Calculated properties

formula, case, functional, remark, result
amorphous ZrO2, "reaction Zr-O + H2 → Zr-H + H-O of one molecule with one Zr-O bond, at one 2.13 Å bond picked as typical, with the attacked Zr bonded to 6 O, and the leaving O to 3 Zr at angles of 110° and 143° to the bond", transition-state theory on r2SCAN+rVV10, not checked against measurements; a learned potential made the glass; other bonds change too; the search is unsure in glasses with a metal; the attacked bond doesn't fully break; no tunnelling or back reaction, "lg k at 400 °C (rate constant k in s⁻¹, reactant molecule already beside the bond) 8.0; log10(r/s⁻¹) for the per-bond rate r at 400 °C and an equilibrium gas pressure of 1 bar -10.7; lg k at 900 °C (rate constant k in s⁻¹, reactant molecule already beside the bond) 10.0; log10(r/s⁻¹) for the per-bond rate r at 900 °C and an equilibrium gas pressure of 1 bar -3.5"
F in-diffusion at Al/Sc-terminated Al3Sc(111), "1.1 fluorine atoms nm⁻², surface to subsurface (depth ≤ 2.15 Å), most stable site in each region", BEEF-vdW + harmonic transition-state theory on rescaled rev-vdW-DF2 geometries and vibrations, not checked against measurements, decimal logarithm of the rate constant k in reciprocal seconds at 200 °C -9.8; decimal logarithm of the rate constant k in reciprocal seconds at 300 °C -5.9; decimal logarithm of the rate constant k in reciprocal seconds at 400 °C -3.1
gas-phase reaction Si(CH3)3(OCH(CH2N(CH3)2)(CH3)) → CH3CHCHN(CH3)CH3 + Si(CH3)3(OH), -, transition-state theory on r2SCAN-D4//PBE0-D3(BJ) with Lindemann falloff, the same calculation in ωB97M-V missed its lab check on main-group rates, "common logarithm of the gas-phase rate coefficient in s⁻¹ at 300 °C, N2 pressure 100 Pa -7.8"
outdiffusion of atomic hydrogen at the aluminum/nickel-terminated NiAl(110) surface, "the most weakly bound atom of an adsorbed layer of 10.0 H atoms/nm² (7 per cell), with the others left on the surface, from its most stable site up to 2.15 Å deep to that on the surface, no tunneling", rev-vdW-DF2 + harmonic transition-state theory, not checked against measurements, decimal logarithm of the rate constant k in reciprocal seconds at 200 °C 8.2; decimal logarithm of the rate constant k in reciprocal seconds at 300 °C 9.0; decimal logarithm of the rate constant k in reciprocal seconds at 400 °C 9.6
inward diffusion of H at the Al-terminated γ-TiAl(110) surface, "indices of the four-atom cell, 1.5 H atoms/nm², from its most stable site up to 2.15 Å deep to that 2.15 to 4.3 Å deep, no tunneling", r2SCAN+rVV10 + harmonic transition-state theory on rescaled rev-vdW-DF2 geometries and vibrations, not checked against measurements; the slab may have a lower magnetic state, decimal logarithm of the rate constant k in reciprocal seconds at 200 °C 6.9; decimal logarithm of the rate constant k in reciprocal seconds at 300 °C 7.9; decimal logarithm of the rate constant k in reciprocal seconds at 400 °C 8.6
amorphous Na2Si2O5, "reaction Si-O + H2O → Si-OH + H-O of one molecule with one Si-O bond, at one 1.57 Å bond picked for a low transition state, with the attacked Si bonded to 4 O, and the leaving O to 1 Si and 3 Na at angles of 119°, 119° and 120° to the bond", transition-state theory on r2SCAN+rVV10, "not checked against measurements; a learned potential made the glass; other bonds change too; the search is unsure in glasses with a metal; includes the molecule's move from another atom, where it may react more easily; the attacked bond doesn't fully break; no tunnelling or back reaction", "lg k at 400 °C (rate constant k in s⁻¹, reactant molecule already beside the bond) 4.2; lg k at 900 °C (rate constant k in s⁻¹, reactant molecule already beside the bond) 7.9"
gas-phase reaction Al(CH3CH(CH3)O)I2 → AlHI2 + CH3C(CH3)O, -, transition-state theory on ωB97M-V//PBE0-D3(BJ) with Lindemann falloff, this method missed its lab check on main-group rates; the saddle lies below the separated products, "common logarithm of the gas-phase rate coefficient in s⁻¹ at 300 °C, N2 pressure 100 Pa 1.8"
a-SiO2, "reaction Si-O + HBr → Si-Br + H-O of one molecule with one Si-O bond, single site chosen for a low-energy product: bond length 1.62 Å, Si under attack with 4 O neighbors, departing O with 2 Si neighbors and a bond angle of 143°", transition-state theory on r2SCAN+rVV10, not checked against measurements; a learned potential made the glass; may be several orders of magnitude too high; no tunnelling or back reaction, "lg k at 25 °C (rate constant k in s⁻¹, reactant molecule already beside the bond) -13.2; log10(r/s⁻¹) for the per-bond rate r at 25 °C and an equilibrium gas pressure of 1 bar -15.1"
"B/P co-doped amorphous silica (3 B and 2 P per 14 Si, Si28B6P4O75 supercell)", "reaction Si-O + H2 → Si-H + H-O of one molecule with one Si-O bond, one site chosen for a low-lying TS, d(Si–O) = 1.6 Å, ∠Si–O–Si = 149°, 4 O on the attacked Si, 2 Si on the leaving O", transition-state theory on r2SCAN+rVV10, not checked against measurements; the glass is a bond-switching model; other bonds change too; may be several orders of magnitude too high; a higher saddle may lie on the way; no tunnelling or back reaction, "lg k at 25 °C (rate constant k in s⁻¹, reactant molecule already beside the bond) -14.4; log10(r/s⁻¹) for the per-bond rate r at 25 °C and an equilibrium gas pressure of 1 bar -23.4"
gas-phase reaction Al(N(CH3)2)2(hfac) → AlH(N(CH3)2)(hfac) + CH3NCH2, hfac: hexafluoroacetylacetonate, transition-state theory on CCSD(T)//PBE0-D3(BJ) with Lindemann falloff, the same calculation in ωB97M-V missed its lab check on main-group rates, "common logarithm of the gas-phase rate coefficient in s⁻¹ at 300 °C, N2 pressure 100 Pa -7.5"
outward hopping of atomic F at the Ru(0001) facet, "1.7 F atoms/nm², from its most stable site 2.15 to 4.3 Å deep to that on the surface", BEEF-vdW + harmonic transition-state theory on rescaled rev-vdW-DF2 geometries and vibrations, not checked against measurements, decimal logarithm of the rate constant k in reciprocal seconds at 200 °C -0.6; decimal logarithm of the rate constant k in reciprocal seconds at 300 °C 1.8; decimal logarithm of the rate constant k in reciprocal seconds at 400 °C 3.4
organosilicate glass (SiCOH) with two methyl groups to three Si (modelled as Si27C18O45H54), "reaction Si-O + H2O → Si-OH + H-O of one molecule with one Si-O bond, at one 1.61 Å bond picked as typical, with the attacked Si bonded to 4 O, and the leaving O to 2 Si at an angle of 145° to the bond", transition-state theory on r2SCAN+rVV10, not checked against measurements; the glass is a bond-switching model; may be several orders of magnitude too high; no tunnelling or back reaction, "lg k at 25 °C (rate constant k in s⁻¹, reactant molecule already beside the bond) -17.8; log10(r/s⁻¹) for the per-bond rate r at 25 °C and an equilibrium gas pressure of 1 bar -18.0"
outward migration of atomic nitrogen at the silicon-terminated (10-12) surface of TaSi2, "from the preferred subsurface site in the top 2.15 Å to the preferred adsorption site, at 1.0 N atoms per nm²", r2SCAN+rVV10 + harmonic transition-state theory on rescaled rev-vdW-DF2 geometries and vibrations, not checked against measurements, decimal logarithm of the rate constant k in reciprocal seconds at 200 °C 7.1; decimal logarithm of the rate constant k in reciprocal seconds at 300 °C 8.2; decimal logarithm of the rate constant k in reciprocal seconds at 400 °C 8.9
B diffusion into the Si-terminated CoSi2(111) surface, "B areal density 2.0 nm⁻², from the energetically preferred site in the top 2.58 Å to that 2.58–5.16 Å below the surface", rev-vdW-DF2 + harmonic transition-state theory, "not checked against measurements; the thin clean slab is slightly more stable with its upper planes slid; metastable, as a structure with a displaced host atom lies over 1 eV lower", decimal logarithm of the rate constant k in reciprocal seconds at 200 °C 7.9; decimal logarithm of the rate constant k in reciprocal seconds at 300 °C 8.9; decimal logarithm of the rate constant k in reciprocal seconds at 400 °C 9.5
gas-phase reaction Al(C2H5)2(dmap) → Al(CH3N(CH3)CHCH(CH3)O)(C2H5) + C2H6, dmap: 1-dimethylamino-2-propoxide, transition-state theory on ωB97M-V//PBE0-D3(BJ) with Lindemann falloff, this method missed its lab check on main-group rates, "common logarithm of the gas-phase rate coefficient in s⁻¹ at 300 °C, N2 pressure 100 Pa -9.9"
the gas-phase reaction Al(dmap)(CH3)2 → Al(CH3N(CH2)CH2CH(CH3)O)(CH3) + CH4, dmap: 1-dimethylamino-2-propoxide, transition-state theory on CCSD(T)//PBE0-D3(BJ) with Lindemann falloff, the same calculation in ωB97M-V missed its lab check on main-group rates, "common logarithm of the gas-phase rate coefficient in s⁻¹ at 300 °C, N2 pressure 100 Pa -10.0"
gas-phase reaction Rh(EtCp)(chd) → Rh(cyclo[CH2CHCHCHCHCH]) + EtCpH, "EtCpH: 1-ethylcyclopentadiene, chd: 1,3-cyclohexadiene", transition-state theory on CCSD(T)//PBE0-D3(BJ) with Lindemann falloff, the same calculation in ωB97M-V missed its lab check on main-group rates; the saddle lies below the separated products; a ground state's spin is unsure, "common logarithm of the gas-phase rate coefficient in s⁻¹ at 300 °C, N2 pressure 100 Pa -14.4"
hydrogen outdiffusion at the silicon-terminated (111) surface of C54 TiSi2, "axes a < b < c, the most weakly bound atom of an adsorbed layer of 10.3 H atoms/nm² (7 per cell), with the others left on the surface, from its most stable site up to 2.15 Å deep to that on the surface, no tunneling", RPBE + harmonic transition-state theory on rescaled rev-vdW-DF2 geometries and vibrations, "not checked against measurements; the clean surface is partly reconstructed; the shallow and deep sites lie at nearly one depth; the layer reconstructs the surface, and other reconstructions may be lower", decimal logarithm of the rate constant k in reciprocal seconds at 200 °C 8.8; decimal logarithm of the rate constant k in reciprocal seconds at 300 °C 9.5; decimal logarithm of the rate constant k in reciprocal seconds at 400 °C 10.1
hydrogen-free a-SiOC containing 9 at.% carbon (Si42C10O64 cell), "reaction Si-O + HF → Si-F + H-O of one molecule with one Si-O bond, a single 1.7 Å bond, picked for its low TS energy, between the attacked Si (bound to 3 O, 1 C) and the leaving O (bound to 2 Si, bond angle 125°)", transition-state theory on r2SCAN+rVV10, not checked against measurements; the glass is a bond-switching model; may be several orders of magnitude too high; no tunnelling or back reaction, "lg k at 25 °C (rate constant k in s⁻¹, reactant molecule already beside the bond) 6.6; log10(r/s⁻¹) for the per-bond rate r at 25 °C and an equilibrium gas pressure of 1 bar 6.3"
C in-diffusion at Co/Si-terminated CoSi(100), "1.3 carbon atoms nm⁻², surface to subsurface (depth ≤ 2.15 Å), most stable site in each region", rev-vdW-DF2 + harmonic transition-state theory, not checked against measurements, decimal logarithm of the rate constant k in reciprocal seconds at 200 °C 6.3; decimal logarithm of the rate constant k in reciprocal seconds at 300 °C 7.5; decimal logarithm of the rate constant k in reciprocal seconds at 400 °C 8.3
the gas-phase reaction SiHCl3 → SiCl2 + HCl, -, transition-state theory on ωB97M-V//PBE0-D3(BJ) with Lindemann falloff, this method missed its lab check on main-group rates, "common logarithm of the gas-phase rate coefficient in s⁻¹ at 300 °C, N2 pressure 100 Pa -12.5"
outward hopping of atomic O at the Rh(111) facet, "1.8 O atoms/nm², from the lowest-energy site at a depth of 2.15–4.3 Å to the lowest-energy site within 2.15 Å below the surface", BEEF-vdW + harmonic transition-state theory on rescaled rev-vdW-DF2 geometries and vibrations, -, decimal logarithm of the rate constant k in reciprocal seconds at 200 °C -4.1; decimal logarithm of the rate constant k in reciprocal seconds at 300 °C -1.0; decimal logarithm of the rate constant k in reciprocal seconds at 400 °C 1.1
amorphous SiO2 with one OH group to six Si (modelled as Si36O75H6), "reaction Si-O + H2 → Si-H + H-O of one molecule with one Si-O bond, at one 1.62 Å bond picked as typical, with the attacked Si bonded to 4 O, and the leaving O to 2 Si at an angle of 131° to the bond", transition-state theory on r2SCAN+rVV10, not checked against measurements; the glass is a bond-switching model; may be several orders of magnitude too high; no tunnelling or back reaction, "lg k at 25 °C (rate constant k in s⁻¹, reactant molecule already beside the bond) -24.3; log10(r/s⁻¹) for the per-bond rate r at 25 °C and an equilibrium gas pressure of 1 bar -39.2"
amorphous SiOCN with 11 at.% H (Si40O40N18C10H14 model), "reaction Si-C + NH3 → Si-NH2 + H-C of one molecule with one Si-C bond, at one 1.98 Å bond picked for a low transition state and for a low product, with the attacked Si bonded to 2 O, 1 N and 1 C, and the leaving C to 2 H and 2 Si at angles of 97°, 109° and 140° to the bond", transition-state theory on r2SCAN+rVV10, "not checked against measurements; the glass is a bond-switching model; other bonds change too; may be several orders of magnitude too high; includes the molecule's move from another atom, where it may react more easily; rough, as the saddle's unstable mode wasn't resolved; no tunnelling or back reaction", "lg k at 25 °C (rate constant k in s⁻¹, reactant molecule already beside the bond) 3.5"